BiAsSe3, neutral Se vacancy (next to 3 Bi) in a sheet, 45-atom cell, from the pure elements by SCAN+rVV10 (remark: doubtful: it includes the strain energy of another functional's geometry) → defect formation enthalpy ΔH_f 1.05 eV
Sr3AlGaAs4 (C2) by DFT (r2SCAN) → volume 27.1 Å^3/atom
Ag3Te (P63/mmc), (10-10) surface, 10.7 Å film by DFT-PBEsol → work function 4.53 eV
Zn2Si2PAs3 (C2), Ge substituting for P, 1 in 4 by DFT-PBEsol → calculated largest spacing between adjacent energy levels near the Fermi level 0.802 eV, calculated energy separation between the highest filled and lowest empty states 0.000 eV